First-principles data

When an N atom (in C4H12NOSi; bonded to 2 C and Si; accepting an H bond from O) of the adsorbed product of the step O-SiMe2(NMe2)* + N2O → O-SiMe(NMe2)(OMe)* + N2 (earlier: SiMe2(NMe2)2 binds at O-H and loses NMe2 as HNMe2) on α-cristobalite SiO2(101) with 4.9 single silanols per nm² (coverage 0.61 per nm²) is calculated with r2SCAN ΔSCF on r2SCAN+rVV10 geometries (remark: its lab check passed, but had no case like this; the product may have lower forms), the N 1s BE (vs. E_vac of the adsorbate-free surface, one-point calibration to experiment) is 404.66 eV.